Computed values

Calculations on NaNbO3 (R3m) ([0001] axis strained by +1.6%, remaining dimensions unchanged) with PBEsol yield an average nearest-neighbor distance of 2.001 angstrom, a minimum first-shell distance around Na of 2.516 angstrom and a largest Na–ligand distance in the first coordination shell of 2.516 angstrom.

With r2SCAN, we obtain for WSnS4 (Imma) (+1% uniaxial strain along [010], other dimensions held) an average nearest-neighbor distance of 2.436 angstrom, a minimum first-shell distance around Sn of 2.625 angstrom and a largest Sn–ligand distance in the first coordination shell of 2.647 angstrom.

Calculations on Br6CsGe2K (Pm) (lattice fixed to that of CsRbGe2Br6) with r2SCAN yield an average nearest-neighbor distance of 2.708 angstrom and a mean distance d_avg of the 10 nearest atoms from the K site of 3.717 angstrom.

Calculations on NbO8TiV2 (C2/m) ((010) in-plane biaxial strain of +1%, no out-of-plane cell relaxation) with PBE yield an average nearest-neighbor distance of 1.966 angstrom, a minimum first-shell distance around V of 1.959 angstrom and a largest V–ligand distance in the first coordination shell of 2.035 angstrom.

Calculations on AuBiNb2O6 (Pmm2) ((100) in-plane biaxial strain of -4.5%, no out-of-plane cell relaxation) with PBEsol yield an average nearest-neighbor distance of 2.028 angstrom, a minimum first-shell distance around Au of 2.587 angstrom and a largest Au–ligand distance in the first coordination shell of 3.199 angstrom.

With PBEsol, we obtain for Si2Sn (P1) (lattice fixed to that of GeSi2) an average nearest-neighbor distance of 2.344 angstrom and a mean distance d_avg of the 4 nearest atoms from the Sn site of 2.478 angstrom.

Calculations on Br4K2Pt (P4/mmm) ((001) in-plane biaxial strain of +2.4%, no out-of-plane cell relaxation) with PBE yield an average nearest-neighbor distance of 2.772 angstrom, a minimum first-shell distance around Br of 2.469 angstrom and a largest Br–ligand distance in the first coordination shell of 2.469 angstrom.

Calculations on a two-dimensional (2D) nanosheet of Ga2GeTe4 with PBE yield an average nearest-neighbor distance of 2.796 angstrom, a thickness excluding van der Waals radii of 10.25 angstrom, a unit-cell edge length a of 4.070 angstrom and a mean distance d_avg of the 6 nearest atoms from the Ga site of 2.881 angstrom.

Calculations on a two-dimensional (2D) nanosheet of MoO6Te with PBEsol yield an average nearest-neighbor distance of 1.823 angstrom, a thickness excluding van der Waals radii of 6.384 angstrom, a unit-cell edge length a of 3.748 angstrom, a length of lattice vector b of 3.803 angstrom and a mean distance d_avg of the 5 nearest atoms from the Te site of 1.936 angstrom.

Calculations on ORb (P-62m) (lattice fixed to that of KO) with PBEsol yield an average nearest-neighbor distance of 2.087 angstrom and a mean distance d_avg of the 6 nearest atoms from the Rb site of 2.715 angstrom.

With PBE, we obtain for Cu2O2Sr (I41/amd) ((001) in-plane biaxial strain of +3%, no out-of-plane cell relaxation) an average nearest-neighbor distance of 1.999 angstrom, a minimum first-shell distance around Cu of 1.876 angstrom and a largest Cu–ligand distance in the first coordination shell of 1.876 angstrom.

With PBE, we obtain for a two-dimensional (2D) nanosheet of Cd2IP (lattice fixed to that of Cd2AsI) an average nearest-neighbor distance of 2.664 angstrom, a thickness excluding van der Waals radii of 4.117 angstrom and a mean distance d_avg of the 4 nearest atoms from the P site of 2.595 angstrom.

With rev-vdW-DF2, we obtain for B5P6Sb (Amm2) (lattice fixed to that of AlB5P6) an average nearest-neighbor distance of 1.880 angstrom and a mean distance d_avg of the 3 nearest atoms from the Sb site of 2.303 angstrom.

Calculations on A15 GaMo3 (Pm-3n) ((001) in-plane biaxial strain of +2.25%, no out-of-plane cell relaxation) with PBE yield an average nearest-neighbor distance of 2.583 angstrom, a minimum first-shell distance around Ga of 2.789 angstrom and a largest Ga–ligand distance in the first coordination shell of 2.835 angstrom.

Calculations on cotunnite HfO2 (Pnma) ((100) in-plane biaxial strain of -2.25%, no out-of-plane cell relaxation) with r2SCAN yield an average nearest-neighbor distance of 2.099 angstrom, a minimum first-shell distance around O of 2.072 angstrom and a largest O–ligand distance in the first coordination shell of 2.268 angstrom.

Calculations on NaMnAsO4 (Pnma) (+2.4% shear strain between [010] and [100]) with PBE (remark: not the ground state) yield an average nearest-neighbor distance of 1.865 angstrom, a minimum first-shell distance around As of 1.703 angstrom and a largest As–ligand distance in the first coordination shell of 1.737 angstrom.

Calculations on a sheet of Sc2SbAsSe3Te3 with PBEsol yield an average nearest-neighbor distance of 2.707 angstrom, a thickness excluding van der Waals radii of 6.889 angstrom, a unit-cell edge length a of 3.988 angstrom, a length of lattice vector b of 6.915 angstrom and a mean distance d_avg of the 6 nearest atoms from the Sc site of 2.852 angstrom.

With PBE, we obtain for ordered Ge1.5Si1.5N4 (Cc) ((010) in-plane biaxial strain of +3%, no out-of-plane cell relaxation) an average nearest-neighbor distance of 1.810 angstrom, a minimum first-shell distance around Ge of 1.848 angstrom and a largest Ge–ligand distance in the first coordination shell of 1.922 angstrom.

Calculations on Bi6NaY (P4/mmm) ((001) in-plane biaxial strain of -3%, no out-of-plane cell relaxation) with PBEsol yield an average nearest-neighbor distance of 3.310 angstrom, a minimum first-shell distance around Y of 3.310 angstrom and a largest Y–ligand distance in the first coordination shell of 3.421 angstrom.

With PBE, we obtain for Ti3Sn3S2O2 (C2) (on the lattice of Ti3Ge3S2O2) an average nearest-neighbor distance of 2.217 angstrom and a first-shell ⟨d⟩ at the Sn site of 2.700 angstrom.

With rev-vdW-DF2, we obtain for MoTe4Ti (P-3m1) ((0001) in-plane biaxial strain of -3%, no out-of-plane cell relaxation) an average nearest-neighbor distance of 2.735 angstrom, a minimum first-shell distance around Mo of 2.723 angstrom and a largest Mo–ligand distance in the first coordination shell of 2.723 angstrom.

With PBEsol, we obtain for GeHfSi3Ti (C2) ([100] axis strained by +1%, remaining dimensions unchanged) an average nearest-neighbor distance of 2.602 angstrom, a minimum first-shell distance around Ge of 2.597 angstrom and a largest Ge–ligand distance in the first coordination shell of 3.314 angstrom.

Calculations on NTa (P63/mmc) (lattice fixed to that of ZrN) with PBE yield an average nearest-neighbor distance of 2.299 angstrom and a mean distance d_avg of the 6 nearest atoms from the Ta site of 2.299 angstrom.

With PBEsol, we obtain for a two-dimensional (2D) nanosheet of C2NbSb (ΔL/L0 = +2.4% along the in-plane direction orthogonal to a shortest lattice vector, other dimensions clamped) an average nearest-neighbor distance of 2.095 angstrom, a thickness excluding van der Waals radii of 3.602 angstrom, a minimum first-shell distance around Nb of 2.029 angstrom and a largest Nb–ligand distance in the first coordination shell of 2.101 angstrom.

With PBEsol, we obtain for O6Pb2SnZr (Cm) ((001) in-plane biaxial strain of +2.4%, no out-of-plane cell relaxation) an average nearest-neighbor distance of 2.120 angstrom, a minimum first-shell distance around O of 2.010 angstrom and a largest O–ligand distance in the first coordination shell of 2.277 angstrom.

Calculations on O4ScTa (P-4m2) (lattice fixed to that of LuTaO4) with LDA yield an average nearest-neighbor distance of 2.017 angstrom and a mean distance d_avg of the 8 nearest atoms from the Sc site of 2.235 angstrom.

Calculations on a two-dimensional (2D) nanosheet of C3Ge2Pb (+1.2% in-plane biaxial strain) with PBEsol yield an average nearest-neighbor distance of 1.955 angstrom, a thickness excluding van der Waals radii of 7.552 angstrom, a minimum first-shell distance around C of 1.789 angstrom and a largest C–ligand distance in the first coordination shell of 2.002 angstrom.

With PBE+D3(BJ), we obtain for ordered AlSe0.5S0.5 (P-6m2) ((0001) in-plane biaxial strain of +2.4%, no out-of-plane cell relaxation) an average nearest-neighbor distance of 2.408 angstrom, a minimum first-shell distance around Al of 2.365 angstrom and a largest Al–ligand distance in the first coordination shell of 2.571 angstrom.

With PBE, we obtain for a two-dimensional (2D) nanosheet of NbSe2 (uniaxial strain εxx = -1%, x ∥ shortest lattice vector) an average nearest-neighbor distance of 2.610 angstrom, a thickness excluding van der Waals radii of 3.364 angstrom, a minimum first-shell distance around Nb of 2.610 angstrom, a largest Nb–ligand distance in the first coordination shell of 2.618 angstrom and an in-plane strain perpendicular to the loading direction of 0.352 %.

Calculations on Na4O5Te (P-1) ((001) in-plane biaxial strain of +3.6%, no out-of-plane cell relaxation) with PBEsol yield an average nearest-neighbor distance of 2.122 angstrom, a minimum first-shell distance around O of 1.920 angstrom and a largest O–ligand distance in the first coordination shell of 2.095 angstrom.

With PBE, we obtain for BaLiP (P-6m2) (lattice fixed to that of LiBaAs) an average nearest-neighbor distance of 2.909 angstrom and a mean distance d_avg of the 3 nearest atoms from the P site of 2.620 angstrom.

With PBEsol, we obtain for In4GaAl2P7 (R3m) (-3% uniaxial strain along [0001], other dimensions held) an average nearest-neighbor distance of 2.397 angstrom, a minimum first-shell distance around Al of 2.319 angstrom and a largest Al–ligand distance in the first coordination shell of 2.411 angstrom.